First-principles data

*CH3CH2I → *CH2CH2I + *H on CH2CHCH2*-precovered Mo(110), 2.7 CH2CHCH2* nm⁻² (1.12 nm² cell) was studied in optB88-vdW//rev-vdW-DF2 (remark: the same calculation in rev-vdW-DF2 missed its lab check on clean surfaces' barriers; the barrier may be too high, as the path starts above the reactants' lowest state; any barrier to entering the layer is left out; the saddle is mainly another motion than the bond's breaking; further bonds break past the saddle), where its transition-state energy referenced to the vapor-phase reactant equals -0.82 eV.
the reaction Cu(hfac)2* → Cu(hfac)* + hfac* on Al-terminated θ-CuAl2(001) precovered with 2.7 CH3 per nm² (1.83 nm² cell, hfac: hexafluoroacetylacetonate) was studied in rev-vdW-DF2 (remark: this method missed its lab check on clean surfaces' barriers; the saddle has no imaginary mode on a rigid slab; the surface itself rearranges), where its transition-state energy referenced to the vapor-phase reactant equals -5.99 eV and its ΔΔE_TS (covered − clean, each vs. gas phase) equals -0.19 eV.
the surface reaction SiH3OC(CH3)(CHC(CH3)(O))_ads → acac_ads + SiH3_ads on Ru(10-15) (acac: acetylacetonate) was studied in optB88-vdW//rev-vdW-DF2 (remark: the same calculation in rev-vdW-DF2 missed its lab check; it probably has a faster way to split; only an estimate, as no saddle converged; a reactant or product has no intact minimum), where its transition-state energy referenced to the vapor-phase reactant equals -2.05 eV.
Within rev-vdW-DF2, C2H4(ads) → CH2CH(ads) + H(ads) on Ir(111) at a C precoverage of 3.9 nm⁻² (1.03 nm² cell) (remark: this method missed its lab check on clean surfaces' barriers; the search may have missed a lower arrangement of the layer; any barrier to entering the layer is left out) is found to have a transition-state energy referenced to the vapor-phase reactant of -0.70 eV.
the reaction Rh(C2H4)2(Cp)* → Rh(cyclo[CCHCHCHCH])(C2H4)2* + H* on Rh(111) precovered with 5.7 NH per nm² (1.57 nm² cell) was studied in RPBE//rev-vdW-DF2 (remark: any barrier to entering the layer is left out), where its transition-state energy referenced to the vapor-phase reactant equals 1.65 eV.
Within rev-vdW-DF2, the reaction Co(CO)3(NO)* → Co(CO)3* + NO* on Co(0001) (remark: this method missed its lab check; it probably has a faster way to split) is found to have a transition-state energy referenced to the vapor-phase reactant of -2.63 eV.
Within RPBE//rev-vdW-DF2, scission of SiF2I2* into SiFI2* and F* on the (011) face of PtSi terminated by Si (axes b < a < c) (remark: a lower path, on which other bonds change too, may exist; further bonds break past the saddle) is found to have a transition-state energy referenced to the vapor-phase reactant of 1.08 eV.
Within r2SCAN+rVV10//rev-vdW-DF2, splitting of chemisorbed SiHCl3 into adsorbed SiHCl2 and a chlorine adatom on Si-terminated C54-type TiSi2(111) (remark: the same calculation in rev-vdW-DF2 missed its lab check; a lower path, on which other bonds change too, may exist) is found to have a transition-state energy referenced to the vapor-phase reactant of 0.35 eV.
O transfer to the surface (MoOCl4* → MoCl4* + O*) on the Si-terminated (112) slab of tetragonal MoSi2 with a preadsorbed Mo layer of 19.4 atoms nm⁻² (1.24 nm² cell) was studied in optB88-vdW//rev-vdW-DF2 (remark: the same calculation in rev-vdW-DF2 missed its lab check on clean surfaces' barriers; the barrier may be far too high, as the path may not begin at the reactant's lowest pose; the surface itself rearranges; the layer rearranges into a lower form than its reference; only an estimate, as no saddle converged), where its transition-state energy referenced to the vapor-phase reactant equals -7.34 eV.
SiCl2I2* → SiClI2* + Cl* on the Si-terminated tetragonal WSi2(112) surface was studied in r2SCAN+rVV10//rev-vdW-DF2 (remark: the same calculation in rev-vdW-DF2 missed its lab check; further bonds break past the saddle), where its transition-state energy referenced to the vapor-phase reactant equals -0.62 eV.
Within RPBE//rev-vdW-DF2, the reaction SiCl3F* → SiCl3* + F* on Si-terminated CoSi2(111) is found to have a transition-state energy referenced to the vapor-phase reactant of 1.73 eV.
the reaction AlHI2* → AlI2* + H* on Al/Co-terminated CoAl(110) was studied in optB88-vdW//rev-vdW-DF2 (remark: the same calculation in rev-vdW-DF2 missed its lab check; only an estimate, as no saddle converged), where its transition-state energy referenced to the vapor-phase reactant equals -3.00 eV.